Calculated properties

## W substituting for Co at the Σ3 (112)[1-10] symmetric tilt grain boundary in fluorite CoSi2, 2.89 solute atoms per nm²
r2SCAN + Landauer transport results
remark: this method missed its lab check on pure metals' clean boundaries; the solute changed the boundary's structure; may not be converged
change in specific resistance relative to the clean grain boundary: 1.11 fΩ m²
areal resistance: 2.82 fΩ m²
average electron reflection coefficient: 69.6 %
Landauer conductance per unit area: 0.2467 ×10¹⁵ S/m²

## gas-phase dissociative electron attachment e⁻ + Cu(acac)(NH3) → Cu(NH3)⁻ (as loosely held pieces) + acac, acac: acetylacetonato
ωB97M-V//ωB97X-D3(BJ) results
remark: not checked against measurements
0 K thermochemical threshold energy: 3.24 eV

## the second intermediate in the aqueous cleavage of the Si-Si bond of SiF3-SiH2CH3 (a cluster model of carbon-doped silicon) by F⁻, 3 further explicit waters, etchant at 1 mol/L, associative path; at this point: adduct
B3LYP-D4/C-PCM results
d(Si–Si) for the bond to the leaving group: 2.373 Å
Si-O bond length (entering group): 2.049 Å
angle between the newly bound group and the leaving group at the reaction center: 90 deg

## hydroxylated anatase TiO2(001), with 4.7 terminal OH per nm², reaction O-Ti(OtBu)3* + H2O → O-Ti(OH)(OtBu)2* + tBuOH (co-reactant's ligand exchange; following O-H* + Ti(OtBu)4 → O-Ti(OtBu)3* + tBuOH; the grafted Ti is bonded to one O and one OH of the surface), 1.28 nm² cell
r2SCAN+rVV10 results
d(Ti–O) at the TS (bond formed): 2.01 Å
TS bond distance H-O, shorter of the two bonds formed in the reaction: 0.99 Å
distance between H and O at the transition state, the longer of two bonds the reaction forms: 1.11 Å
transition-state interatomic distance of the O–H bond broken in the reaction, smaller of two values: 1.31 Å
transition-state interatomic distance of the O–H bond broken in the reaction, larger of two values: 1.69 Å
transition-state interatomic distance of the Ti–O bond broken in the reaction: 2.15 Å

## a-InGaO (In:Ga = 1:2), O atom (neighbours Ga at 1.90 Å (which has 4 O), Ga at 1.95 Å (4 O), Ga at 2.16 Å (5 O), In at 2.29 Å (6 O); 2.85 Å from the defect) at an O vacancy holding one H (charge -1; as H on metal; the missing O was bonded to 1 In and 2 Ga; nearest metals Ga at 1.5 Å, In at 1.6 Å, Ga at 2.3 Å, Ga at 3.3 Å and In at 3.4 Å)
HSE06 on r2SCAN geometries results
remark: such values missed their lab check; a learned potential made the glass; metals trap two of the electrons, and in HSE06 such forms are almost never as stable as charge +1
¹⁷O quadrupolar coupling constant C_Q: -2.99 MHz
asymmetry η<sub>Q</sub> of the quadrupole coupling tensor: 0.28

## reaction HCl* → Cl* + H* on Ni/Si-terminated NiSi(111) precovered with 6.9 Cl per nm², 1.16 nm² cell
RPBE//rev-vdW-DF2 results
remark: the reactant is unbound in this method, so this means little
forward barrier E<sub>a</sub>,fwd, referenced to the adsorbed reactant: 0.94 eV

## CrF<sub>3</sub>(01-12), fivefold site, reaction Cr* + 3 F* + 3 Al(CH3)3(g) → Cr vacancy + Cr(CH3)3(g) + 3 AlF(CH3)2(g) at a top Cr atom (originally bonded to 5 F), 1.27 nm² cell
RPBE//r2SCAN+rVV10 results
remark: r2SCAN+rVV10 missed its lab check on which materials etch; includes a rearrangement of the surface; its electronic state is in doubt
overall reaction energy per removed atom: 1.87 eV

## single Bi adatom on unpassivated W-terminated WC(0001)
rev-vdW-DF2 results
remark: the same calculation in r2SCAN+rVV10 missed its lab check on metal adatoms
E<sub>ad</sub>, free-atom reference (negative for exothermic adsorption): -4.258 eV

## amorphous silicon oxycarbide with 9% C and no H (modelled as Si42C10O64), reaction Si-C + CH3OH → Si-OCH3 + H-C of one molecule with one Si-C bond, at one 1.97 Å bond picked for a low product, with the attacked Si bonded to 3 O and 1 C, and the leaving C to 4 Si at angles of 100°, 110° and 111° to the bond
r2SCAN+rVV10 results
remark: the glass is a bond-switching model; the highest of 3 saddles; the H passes by way of another atom; a higher saddle may lie on the way
calculated Γ-point band gap of the cell at the transition state: 5.10 eV

## amorphous In-Ga-Zn oxide (In:Ga:Zn = 1:4:1), O atom (bonded to 3 Ga at 1.81 to 1.97 Å), defect-free, quenched sample 3
r2SCAN results
remark: such values missed their lab check; a learned potential made the glass
¹⁷O quadrupolar coupling constant C_Q: 3.63 MHz
asymmetry η<sub>Q</sub> of the quadrupole coupling tensor: 0.12

## β-gallium oxide (space group C2/m, No. 12), F–Li defect pair (F<sub>O</sub>–Li<sub>Ga</sub>), charge -1, on the O site with 3 Ga at 1.84 to 1.94 Å and the Ga site with 4 O at 1.84 to 1.87 Å, atom: Li with 3 O at 1.84 to 1.90 Å and 1 F at 1.98 Å, part of the defect
PBEsol ΔSCF on r2SCAN geometries results
remark: such values missed their lab check, which had only other elements
Li 1s binding energy minus that of lithium substituting for gallium in charge state -2: 0.11 eV

## silanol-terminated SiO<sub>2</sub> (α-cristobalite, (101) face) with 4.9 single ≡Si–OH sites per nm², C atom (in C6H17HfN2S; bonded to 2 H, N and C; one of 2 alike) of the adsorbed product of the step O-Hf(NEtMe)3* + H2S → O-Hf(NEtMe)2(SH)* + HNEtMe (earlier: Hf(NEtMe)4 binds at O-H and loses NEtMe as HNEtMe), coverage 0.61 per nm²
r2SCAN on r2SCAN+rVV10 geometries results
remark: the product may have lower forms
C Bader charge (ground state): 0.39 e
Bader charge on C in the core-hole state, including the charge of the hole: -0.73 e
adsorbate's uptake of Bader electrons in response to core ionisation (overstates the charge transfer): 0.07

## a free-standing (111) film of 5 cation layers cut from cubic (fluorite, Fm-3m) CeO2, with 3 NH3 taken up on each face per 51 Å² cell
r2SCAN+rVV10 results
remark: not checked against measurements; some molecules are loosely bound and turn easily; sensitive to the arrangement of H
abs. face-to-face vacuum-level offset: 0.01 eV
ionisation potential shift relative to the clean slab (measured from the bulk valence band maximum, averaged over the two faces): -1.45 eV

## reaction C2* → 2 C* on Ru/Si-terminated CsCl-type RuSi(110) precovered with 12.3 Si per nm², 0.97 nm² cell
r2SCAN+rVV10//rev-vdW-DF2 results
remark: the same calculation in rev-vdW-DF2 missed its lab check on clean surfaces' barriers; the surface itself rearranges; the saddle has no imaginary mode on a rigid slab
forward barrier E<sub>a</sub>,fwd, referenced to the adsorbed reactant: 1.54 eV

## wurtzite Al0.67Sc0.33N with Si on 8.33% of the cation sites and C on 8.33% of the anion sites, stress-free, one quasi-random Al28Sc16Si4C4N44 cell, uniform polarization reversal through the layered hexagonal structure
LDA results
remark: the same calculation in r2SCAN+rVV10 missed its lab check; real films switch at far lower fields
intrinsic coercive field for forward switching, from the steepest slope of the energy path: 11.4 MV/cm
ideal coercive field from the steepest point of the switching energy profile, backward: 10.5 MV/cm

## zinc blende gallium phosphide (space group F-43m, No. 216), Zr on the Ga site, net spin 0 μB at charge +1 and 1 μB at charge 0
HISS results
remark: this method missed its lab check
ε(+/0) − E<sub>v</sub>: 1.43 eV
E<sub>c</sub> − ε(+/0): 1.11 eV

## RuO2 (space group P42/mnm), rutile-type structure, in shear on (010) along [001], other stresses relaxed
r2SCAN results
remark: not checked against measurements; run without spin, though a magnetic state lies lower at the highest stress; in r2SCAN an instability sets in before the peak; the crystal gives way abruptly
engineering shear strain γ<sub>m</sub> corresponding to the stress maximum: 27.1 %

## an O vacancy holding one H in amorphous Sn-Zn oxide (Sn:Zn = 1:2), mean over sites
HSE06 (relaxed in HSE06) + transition-state theory with r2SCAN prefactors results
remark: a learned potential made the glass; not checked against measurements
order of magnitude (log10) of the per-second rate of the lowest-barrier hop from H on metal to hydroxyl at 100 °C, charge +1: 0.8
order of magnitude (log10) of the per-second rate of the lowest-barrier hop from H on metal to hydroxyl at 250 °C, charge +1: 4.3
order of magnitude (log10) of the per-second rate of the lowest-barrier hop from H on metal to hydroxyl at 400 °C, charge +1: 6.3

## additional gallium atom in the amorphous Ta<sub>4</sub>N<sub>5</sub> matrix, relaxed from the largest voids, mean over sites
PBEsol on r2SCAN geometries results
remark: the same calculation in r2SCAN missed its lab check; a learned potential made the glass; an estimate, as the glass settled further at some sites; some hops end in hardly any well; other atoms move most in some hops; some hops don't start from their lowest state; single hops understate the barrier to diffusion
E<sub>sol</sub> at the saddle point of the easiest hop, referenced to bulk Ga: 2.02 eV

## the aqueous cleavage of the Si-Si bond of SiH(OH)-Si on an edge of a ten-atom cage cut from silicon and capped with H, as on a (100) face (a cluster model of silicon) by HF2⁻ with NH4⁺, 3 further explicit waters, etchant at 1 mol/L, its parts already together, associative path
ωB97M-V/C-PCM//B3LYP-D4 results
remark: this method missed its lab check
Gibbs energy change ΔG for forming the prereaction complex from the separated reactants at 25 °C: 26.1 kJ mol⁻¹
G<sub>rel</sub> of the 1st TS (Si–F formation with 2-fold H transfer, 25 °C, separated reactants as reference): 58.3 kJ mol⁻¹
free-energy difference at 25 °C (first intermediate, an adduct, minus separated reactants): 44.6 kJ mol⁻¹
G(TS2) − G(separated reactants) for the Si–Si bond-breaking step at 25 °C: 65.5 kJ mol⁻¹
relative Gibbs energy ΔG of INT2 (bond cleaved, incoming group bound to the central atom, 25 °C, separated reactants as zero): 51.1 kJ mol⁻¹
TS3 Gibbs energy vs. free reactants (2 H transfers, 25 °C): 57.6 kJ mol⁻¹

## MgO (magnesium oxide) (space group Fm-3m, No. 225), Ce on the Mg site, charge +2
HSE06 (partly with r2SCAN force constants) + T-matrix results
remark: not checked against measurements; the defect's scattering is probably a little low; a charged defect's resonance can depend on the cell's size
lowest frequency of resonant phonon scattering, identified from phase shifts, sharp or broad: 4.2 THz

## single Co adatom on Al(111) with Mn in a quarter of its top layer
transition-state theory on RPBE results
remark: not checked against measurements; a lower route may have been missed; a lower site may have been missed; the adatom is metastable, as it's lower once it enters or rearranges the surface; the adatom is partly embedded, or the surface buckles under it; functionals disagree on its spin; the added element's arrangement is assumed; the prefactor is assumed, and may be tenfold off
Γ<sub>hop</sub> per path in the easiest direction at 25 °C: 9.5e-07 s⁻¹
Γ<sub>hop</sub> per path in the easiest direction at 100 °C: 0.0072 s⁻¹
Γ<sub>hop</sub> per path in the easiest direction at 250 °C: 210 s⁻¹
Γ<sub>hop</sub> per path in the easiest direction at 400 °C: 65000 s⁻¹

## monoclinic zirconia (space group P2<sub>1</sub>/c, No. 14), Ti–Y defect pair (Ti<sub>Zr</sub>–Y<sub>Zr</sub>), charge 0, spin 1/2, about C1 symmetry, nucleus: Y with 7 O at 2.16 to 2.47 Å, part of the defect, 4.61 Å from the atom with the most spin
HSE06 results
remark: a lower, rearranged state exists; the isotropic part lacks core polarization
⁸⁹Y HFC principal value (smallest in magnitude): -3.56 MHz
intermediate-magnitude principal value of the ⁸⁹Y hyperfine tensor: -3.59 MHz
yttrium-89 principal hyperfine coupling of greatest magnitude: -6.83 MHz

## ligand swap between (COD)Ru(CH<sub>2</sub>CHCH<sub>2</sub>)<sub>2</sub> and Si<sub>2</sub>H<sub>6</sub> in the gas phase, forming (COD)RuH(CH<sub>2</sub>CHCH<sub>2</sub>) + CH<sub>2</sub>CHCH<sub>2</sub>SiH<sub>2</sub>SiH<sub>3</sub>, cod: 1,5-cyclooctadiene
r2SCAN-D4//ωB97X-D3(BJ) results
remark: not checked against measurements
ΔH‡(298 K) relative to separated reactants on the singlet surface: 114.3 kJ mol⁻¹

## amorphous In-Ga-Zn oxide (In:Ga:Zn = 5:1:6), O atom (neighbours Zn at 1.96 Å (which has 4 O), In at 2.13 Å (5 O), In at 2.17 Å (6 O), In at 2.22 Å (5 O)), defect-free, quenched sample 7, 1 eV broadening, energy scale calibrated to ZnO's measured peak
LAK with a full core hole on r2SCAN geometries results
remark: such values missed their lab check; a learned potential made the glass
X-ray absorption onset E<sub>onset</sub> at the O K edge (0.25 Mb criterion): 531.72 eV
center of gravity of the O K-edge absorption from 528 to 548 eV: 538.41 eV
energy position of peak 1 of 3 in the O K-edge X-ray absorption near-edge structure: 533.6 eV
hν at the 2nd of 3 O K-edge absorption maxima: 540.5 eV
O K-edge XANES peak position (peak 3 of 3): 543.1 eV

## PbZr<sub>0.5</sub>Ti<sub>0.5</sub>O<sub>3</sub>(001) slab in the tetragonal P4mm phase between two O-terminated IrO<sub>2</sub>(101) contacts held at equal potential, 11 cation planes thick, ending in (Zr,Ti)O2, ordered alloy, rutile IrO2 strained to fit the film, abrupt single-domain model
spin-polarized r2SCAN+rVV10 on geometries relaxed without spin results
remark: the same calculation in r2SCAN+rVV10 missed its lab check; the electrode is strained by up to 5.9%; an electrode reconstructed; includes any change in the interface's bonding
change in electron barrier height on polarisation reversal (pointing away from the electrode minus towards it): 1.14 eV

## atomic Ir incorporated interstitially in silicon-rich a-SiN:H ([H] = 13 at.%), Fermi level at mid-gap
r2SCAN results
remark: not checked against measurements; the glass is a bond-switching model; no lower charge was tried
lowest-energy charge state: -1 e

## w-aluminum nitride, Zn on the Al site, charge +1, spin 1, about Cs symmetry, nucleus: Al with 4 N at 1.87 to 1.90 Å, 1.9 Å from the atom with the most spin, mean of 2 alike
r2SCAN on HSE06 geometries results
remark: the isotropic part lacks core polarization
isotropic hyperfine parameter a for ²⁷Al: -11.4 MHz
²⁷Al dipolar hyperfine coupling b (A<sub>∥</sub> = a<sub>iso</sub> + 2b): 0.46 MHz

## a-InGaO (In:Ga = 3:1), In atom (with a share of the trapped electrons; neighbours O at 2.15, 2.19, 2.23, 2.25 and 2.51 Å; nearest metal Ga at 2.87 Å; 5.15 Å from the defect) at interstitial H (charge -1; as a hydroxyl; nearest metals In at 2.4 Å, In at 2.6 Å, In at 2.8 Å, In at 2.8 Å and In at 3.5 Å)
HSE06 ΔSCF on r2SCAN geometries results
remark: not checked against measurements; a learned potential made the glass; it may ionize in a larger cell; metals trap two of the electrons, and in HSE06 such forms are almost never as stable as charge +1; includes a lasting rearrangement of the glass; without the cell's charged background, about 0.2 eV higher per unit of positive charge
In 3d chemical shift in binding energy, referenced to the average of all In sites in the defect-free film: -0.70 eV

## GB diffusion of Th in fcc Ir, Σ9 (114)[1-10] symmetric tilt boundary
RPBE results
remark: the same calculation in r2SCAN missed its lab check
activation energy for migration of the Th–vacancy pair on Ir sites along [1-10]: 1.81 eV
activation energy for migration of the Th–vacancy pair on Ir sites along [22-1]: 4.45 eV

## gaseous WCl5(OtBu), name: (tert-butoxo)pentachlorotungsten
r2SCAN-D4//ωB97X-D3(BJ) results
remark: not checked against measurements
vertical ionisation energy (VIE): 9.73 eV
E(neutral) − E(anion) with both at the neutral equilibrium geometry: 3.05 eV
adiabatic electron affinity E<sub>ea</sub>: 3.32 eV
first VDE of the corresponding monoanion: 3.42 eV

## zinc blende GeSi, In on the Si site, ordered model, charge -1
r2SCAN + T-matrix results
remark: not checked against measurements; the real, disordered material conducts heat much less well
lowest frequency of resonant phonon scattering, identified from phase shifts, sharp or broad: 2.1 THz